According to r2SCAN+rVV10, the reaction O-H* + Hf(NMe2)4 → O-Hf(NMe2)3* + HNMe2 (Hf(NMe2)4 = tetrakis(dimethylamido)hafnium) at a full inhibitor layer of pivalic acid (bound by tBuCOOH + OH* → C5H9O2* + H2O; 2.8 per nm²) on amorphous SiO2 surface bearing 4.1 OH groups per nm² (supercell area of 1.45 nm²) (remark: an unconfirmed saddle; one patch of a glass that a learned potential made; the slab has a lower form) has a Bader charge of the reacting O atom at the transition state of -1.60 e, a Bader charge of the reacting H atom at the transition state of 0.46 e, a Bader charge of the reacting Hf atom at the transition state of 2.49 e and a Bader charge of the reacting N atom at the transition state of -1.17 e. According to transition-state theory with Eckart tunneling on ωB97M-V//ωB97X-D3(BJ), the gas-phase reaction MoOCl4 + Si(OH)(OSiH3)3 → MoO(OSi(OSiH3)3)Cl3 + HCl (second reactant: a molecular model of a lone silanol; surface modeled: silica) (remark: not checked against measurements) has a base-10 logarithm of the high-pressure-limit probability of reaction per collision at 100 °C of -8.0, a base-10 logarithm of the high-pressure-limit probability of reaction per collision at 200 °C of -7.9, a base-10 logarithm of the high-pressure-limit probability of reaction per collision at 300 °C of -7.8 and a base-10 logarithm of the high-pressure-limit probability of reaction per collision at 400 °C of -7.7. At the r2SCAN+rVV10 level, Si(100)-(2×1), with one H on each dimer atom, after replacing 6.8 H per nm² by F (1.18 nm² cell) (remark: from a provisional projection) shows a mean ICOHP of the intact Si–Si back bonds before modification, for surface Si bonded to 1 F of the added atoms of -5.35 eV and an avg. ICOHP (Si–Si back bonds, intact), after modification, surface Si bound to 1 added F of -5.50 eV. At the rev-vdW-DF2 with HSE06 band edges level, Cu on Ga's site in zinc-blende GaP in F-43m (with the pure elements as reservoirs) (remark: not checked against measurements) shows an energy of defect formation with the Fermi level at the gap centre of 1.19 eV and a preferred defect charge q with the electron chemical potential at mid-gap of -2 e. According to HSE06 on r2SCAN geometries, a Ga atom (bonded to 5 O at 1.82 to 2.10 Å) in amorphous In-Ga-Zn-O (In:Ga:Zn = 2:1:3) (quenched, defect-free, sample ID 1) (remark: such values missed their lab check; a learned potential made the glass) has a ⁷¹Ga NMR quadrupolar coupling parameter C_Q of 19.3 MHz. At the r2SCAN + Boltzmann transport with a constant mean free path level, La5Ru2 in C2/c (relaxed using the r2SCAN functional, b the shortest axis and a the longest) (remark: this method missed its lab check; the bands' parts of the mean Hall coefficient nearly cancel, so unequal scattering could change even its sign) shows a 295 K ordinary Hall coeff. (low field, avg. over directions, − for electrons, + for holes) of -0.390 ×10⁻¹⁰ m³/C. According to HSE06 on r2SCAN+rVV10 geometries, an unsupported 6-cation-layer (001) slab cleaved from ferroelectric o-ZrO2 (Pca21) (polar axis: c, cell area: 27 Å², NH3 uptake: 1 per face per cell, face labels: as-cut polarization) (remark: not checked against measurements; the film left that phase as it relaxed, and what it became depends on the search; sensitive to the arrangement of H; the k-mesh can miss a band edge) has an ionisation energy of the positively polarised face of 6.18 eV, an IP on the negative side of the polarization of 6.19 eV, an Eea (positively polarised face) of 1.22 eV, an electron affinity of the negative polar surface of 1.23 eV and a computed energy band gap (counting any surface states) of 5.0 eV. According to GGA-PBEsol, wurtzite GaN with 33.3% Sc on the cation sublattice, the Sc atoms filling neighboring basal planes in turn (Ga32Sc16N48 periodic cell, no epitaxial constraint, relaxed lattice) (remark: the same calculation in r2SCAN+rVV10 missed its lab check) has a basal-plane high-frequency permittivity ε∞,11, 3 ∥ c of 6.35 and an ε∞ parallel to c of 6.36. At the r²SCAN level, an O atom (bonded to 2 In and 1 Ga; 3.34 Å from the defect) at an O vacancy (charge +2; the missing O was bonded to 2 In and 1 Ga; nearest metals In at 2.1 Å, In at 2.4 Å, Ga at 2.6 Å, Ga at 3.6 Å and In at 3.7 Å) in amorphous In-Ga oxide (In:Ga = 1:1) (remark: not checked against measurements; a learned potential made the glass; includes a lasting rearrangement of the glass; without the cell's charged background, about 0.2 eV higher per unit of positive charge; with the core hole its sign may differ) shows an O 1s binding energy shift without final-state effects, relative to the O average in the defect-free film of -0.27 eV and an O 1s BE shift (initial state only, same atom, defective minus pristine) of -0.38 eV. At the r2SCAN-D4//ωB97X-D3(BJ) level, the gas-phase DEA channel Ni(O2CH)2 + e⁻ → Ni(O2CH) + O2CH⁻ (remark: not checked against measurements; a ground state's spin is unsure) shows a thermochemical reaction threshold ΔE(0 K) of 1.01 eV. According to binary-encounter-Bethe (BEB) theory on Hartree-Fock orbitals with an ωB97M-V threshold, gaseous Ta(SH)3 (name: tris(sulfanyl)tantalum) (remark: not checked against measurements; Hartree-Fock's electronic state may differ from DFT's; a ground state's spin is unsure) has a σ_ion (total, electron impact, 8 eV) of 0.0566 Å², a σ_ion (total, electron impact, 10 eV) of 0.588 Å², a σ_ion (total, electron impact, 12 eV) of 1.52 Å², a σ_ion (total, electron impact, 15 eV) of 3.91 Å², a σ_ion (total, electron impact, 20 eV) of 8.05 Å² and a σ_ion (total, electron impact, 30 eV) of 12.9 Å². According to r²SCAN, Si substituting for Ga, with H added, near the a-HfO2/a-InGaZnO4 interface (2.8 angstroms inside the InGaZnO4 (amorphous) from interface 1) (remark: one site in one model; includes a wider rearrangement of the stack; not checked against measurements) has an energy to release H to an interstitial site 5.8 Å into amorphous InGaZnO4, Fermi level at the VBM of amorphous InGaZnO4 of -0.42 eV, a binding energy (positive if bound) relative to interstitial H 5.8 Å into the amorphous InGaZnO4, Fermi level at mid-gap of amorphous InGaZnO4 of -0.42 eV and a H dissociation energy to interstitial H 5.8 Å into a-InGaZnO4, EF at the CBM of a-InGaZnO4 of -0.42 eV.